Calculated properties

We ran a thermal average over PBEsol's bands (fitted to HSE06's) on SrZn2As2 [#164] and found that its electrons' conductivity mass on HSE06's bands is 0.178 mₑ. We ran a thermal average over PBEsol's bands (fitted to HSE06's) on Cd4OS3 [#215] and found that its electrons' conductivity mass on HSE06's bands is 0.171 mₑ. We ran a thermal average over PBEsol's bands (fitted to HSE06's) on InAlN2 [Pmc21] and found that its electrons' conductivity mass on HSE06's bands is 0.229 mₑ. When BaZnO2 (barium zincate) [#152] is calculated with a thermal average over PBEsol's bands (fitted to HSE06's), the electrons' conductivity mass on HSE06's bands is 0.400 mₑ.